{"compound": "rhombohedral Pd₃Co₂", "space_group": "R3̄m", "method": "r2SCAN+rVV10", "mean density of states in a window of roughly ±0.4 eV centred on E_F [states/eV per atom]": 1.010, "spin polarization P close to the Fermi level [%]": -55.37, "maximum spin magnetic moment on a single atom [Bohr magnetons]": 2.111}
{"compound": "hexagonal Al₂Pt₃", "space_group": "P6₃/mmc", "method": "SOGGA", "mean density of states in a window of roughly ±0.4 eV centred on E_F [states/eV per atom]": 0.221}
{"compound": "monoclinic ZrHf₂Co₆Si₆", "space_group": "C2/m", "system": "Co-site Pt (site 2 of 2), 1-in-12 replacement", "method": "SG4", "mean density of states in a window of roughly ±0.4 eV centred on E_F [states/eV per atom]": 0.552}
{"compound": "Au2AgSn", "space_group": "P4/mmm", "method": "hybrid DFT (HSE06)", "mean density of states in a window of roughly ±0.4 eV centred on E_F [states/eV per atom]": 0.261}